PBE0-D3(BJ)//ωB97X-D3(BJ) gives the gas-phase dissociation IrCp(thf) → IrCp + THF (thf: tetrahydrofuran) (remark: not checked against measurements; a ground state's spin is unsure) a bond dissociation energy D_0 of 1.18 eV.
DFT-r2SCAN predicts that an O atom (bonded to 4 In; 2.53 Å from the defect) at an O vacancy holding one H (charge -1; as H on metal; the missing O was bonded to 3 In; nearest metals In at 1.4 Å, In at 1.9 Å, In at 2.3 Å, In at 3.1 Å and In at 3.8 Å) in amorphous In2O3 (remark: such values missed their lab check; a learned potential made the glass; metals trap two of the electrons, and in HSE06 such forms are almost never as stable as charge +1) has an oxygen-17 quadrupolar coupling C_Q of -0.76 MHz and an electric-field-gradient (EFG) asymmetry η of 0.85.
rev-vdW-DF2 gives Al in place of one Si atom in the top plane of the Si/Ti-terminated C54-TiSi2(131) surface (axis convention a < b < c) (remark: this method missed its lab check on pure metals) an energy to replace one silicon atom with aluminum using the elemental solids as reservoirs of 0.28 eV and a solute segregation energy (zero at the corresponding site 4.6 Å deep, negative where this site is more stable) of -0.12 eV.
B2GP-PLYP-D3(BJ)//ωB97X-D3(BJ) gives gaseous IrH(CO) (name: carbonylhydridoiridium) (remark: not checked against measurements; includes a large, rough spin-orbit shift) an EA_ad of 2.05 eV.
DFT-r2SCAN predicts that an O atom (bonded to 2 In and 1 Ga at 1.81 to 2.11 Å) (the higher in coupling of 2 such) in amorphous In-Ga-Zn oxide (In:Ga:Zn = 1:2:1) (defect-free, quenched sample 2) (remark: such values missed their lab check; a learned potential made the glass) has an oxygen-17 quadrupolar coupling C_Q of 5.50 MHz and an electric-field-gradient (EFG) asymmetry η of 0.59.
DFT-PBEsol predicts that diffusion of the Co self-interstitial along the coincidence interface of B20 CoSi(001) with TiN(001) (near-coincidence 4:9 cell, rotated through 0°, TiN layer under -2.4% and -2.4% in-plane strain) (remark: the same calculation in r2SCAN missed its lab check; an idealized interface; a path might leave an antisite behind; not relaxed in its magnetic state; the interface was relaxed in a higher electronic state) has a migration energy along [100] of 1.39 eV, a migration energy along [010] of 1.39 eV, a lowest-direction migration energy relative to bulk of 0.10 eV and a migration barrier in the easiest direction minus the bulk's, plus the segregation energy of -4.62 eV.
DFT-r2SCAN predicts that an O atom (bonded to 4 Zn; to 1 Ga and 2 Zn without the defect; 3.77 Å from the defect) at an O vacancy holding one H (charge -1; as H on metal; the missing O was bonded to 2 Ga and 2 Zn; nearest metals Ga at 1.8 Å, Zn at 2.6 Å, Zn at 2.8 Å, Zn at 3.3 Å and Zn at 3.4 Å) in amorphous Ga-Zn oxide (Ga:Zn = 1:2) (remark: such values missed their lab check; a learned potential made the glass; metals trap two of the electrons, and in HSE06 such forms are almost never as stable as charge +1; includes a lasting rearrangement of the glass) has an oxygen-17 quadrupolar coupling C_Q of 2.54 MHz and an electric-field-gradient (EFG) asymmetry η of 0.87.
binary-encounter-Bethe (BEB) theory on Hartree-Fock orbitals with an ωB97M-V threshold gives gaseous GeMe2(CF3) (name: dimethyl(trifluoromethyl)germanium) (remark: not checked against measurements) a peak total electron-impact ionisation cross-section of 12.7 Å² and an electron energy at the peak of the ionisation cross section of 86 eV.
HSE06 on r2SCAN+rVV10 geometries gives La-doped m-ZrO₂ (P21/c, 12.5% cation substitution, 3.12% of O sites vacant for charge compensation, dopants filling successive cation planes normal to the polar-phase c axis) (relaxed lattice, Zr₂₈La₄O₆₂ simulation cell) (remark: not checked against measurements) a computed energy gap (counting any defect levels) of 5.29 eV.
DFT-r2SCAN gives an O vacancy holding two H (charge +1; as two H on metals; the missing O was bonded to 3 In and 1 Zn; nearest metals Zn at 1.7 Å, In at 2.3 Å, In at 2.3 Å, In at 2.5 Å and Zn at 3.0 Å) in InGaZnO₄ with an amorphous structure (remark: not checked against measurements; a learned potential made the glass; the structure isn't a minimum in HSE06; this form is never the stable one in HSE06) an RMS field spread σB of the whole In, Ga and H EPR hyperfine pattern about its center of gravity of 20.1 mT, a standard deviation of the full EPR spectrum due to In, Ga and H hyperfine splittings excluding the largest-contributing nucleus of 15.4 mT and a spin participation number divided by the number of atoms in the cell (N ≈ 170) of 0.051.
ωB97M-V//r2SCAN+rVV10 predicts that the reaction Al* + 3 F* + 2 Hdmae(g) → Al vacancy + AlF(dmae)2(g) + 2 HF(g) (dmae = 2-dimethylaminoethoxide) at a top Al atom (originally bonded to 6 F) on (011̄2) surface of α-AlF₃ at its hexacoordinate site (cell area 1.92 nm²) (remark: r2SCAN+rVV10 missed its lab check on which materials etch) has a total reaction energy per atom removed of 4.43 eV.
r2SCAN + harmonic transition-state theory gives the •Si≡C3 defect near the interface of SiO₂ on polar-face 4H-SiC in model 3 (0.6 Å into the 4H-SiC from interface 1, the Si face, (0001), of 4H-SiC against SiO2, total charge +1, reaction: Si-H + H on an anion → bare Si + H2) (remark: one path at one site in one model; only H's modes are counted; no tunnelling; the same calculation in HSE06 missed its lab check) a kH/kD for the reverse reaction at 125 °C of 2.1 and a kH/kD for the reverse reaction at 400 °C of 2.0.
r2SCAN ΔSCF on r2SCAN+rVV10 geometries gives an F atom (bonded to 3 Hf of the surface) of reacted NF3 (split into FN (on O) and 2 × F (on Hf)) on OH-terminated m-HfO₂(1̄11) (terminal OH: 2.3 nm⁻², bridging OH: 2.3 nm⁻²) (surface coverage 0.76 nm⁻²) (remark: not checked against measurements; other products may be lower) a ΔBE(F 1s) vs. F bonded to N in NF₃(g) of -4.13 eV, an initial-state contribution to the fluorine 1s chemical shift from fluorine bonded to nitrogen in NF₃ vapour of -2.16 eV and a screening term in ΔEB(F 1s) relative to N-bound F in NF₃(g) of -1.97 eV.
DFT-r2SCAN predicts that a Zn atom (bonded to 4 O; 3.61 Å from the defect) at interstitial H (charge -1; as H on metal; nearest metals Zn at 1.6 Å, Zn at 1.7 Å, Zn at 2.7 Å, Zn at 2.8 Å and In at 2.8 Å) in indium zinc oxide (amorphous, 1 In per 5 Zn) (remark: not checked against measurements; a learned potential made the glass; usually not the lowest form at this charge; without the cell's charged background, about 0.2 eV higher per unit of positive charge; with the core hole its sign may differ) has a Zn 1s binding energy shift without final-state effects, relative to the Zn average in the defect-free film of 0.26 eV and a ΔEB(Zn 1s, initial state) with respect to the same site in the defect-free cell of 0.00 eV.
scalar-relativistic r2SCAN gives an isolated pair of neutral Mo and Hf atoms (lowest electronic state found) an energy of the HOMO with the atoms 0.8 Å apart of -5.43 eV, an energy of the HOMO with the atoms 0.9 Å apart of -5.53 eV, an energy of the HOMO with the atoms 1 Å apart of -5.04 eV, an energy of the HOMO with the atoms 1.1 Å apart of -4.77 eV, an energy of the HOMO with the atoms 1.2 Å apart of -4.64 eV and an energy of the HOMO with the atoms 1.3 Å apart of -4.03 eV.
DFT-r2SCAN gives germanium-doped ZrO₂ in the polar Pca2_1 phase, Ge on 6.25% of cation sites ((111) thin film under -1% biaxial strain, one quasirandom Zr₃₀Ge₂O₆₄ supercell) (remark: not checked against measurements) a computed energy gap (counting any defect levels) of 4.34 eV.